DFT results

Compound, System, Theory, Remark, Result
bare Ru(0001) surface, "tetrakis(dimethylamido)hafnium adsorbed on a full inhibitor layer of ethanol (bound by EtOH → C2H5O* + ½ H2; 5.7 per nm²), less one molecule per cell,, slab cell with a surface area of 1.57 nm²", optB88-vdW//r2SCAN+rVV10, "not checked against measurements; the inhibitors move aside, over an unknown barrier", molecular ΔE_ads (negative for binding) -0.66 eV
"InGaZnO4 (amorphous, quench rate = 270 K/ps)", "O atom (neighbours Ga at 1.87 Å (which has 4 O), Zn at 1.98 Å (4 O), Zn at 2.07 Å (4 O), In at 2.20 Å (6 O)), defect-free, melt-quenched sample 1, broadened by 1 eV, energy scale aligned to the experimental peak of ZnO", r2SCAN with half a core hole, not checked against measurements; a learned potential made the glass, O K-edge XAS cross section at the maximum of the sole peak 1.34 Mb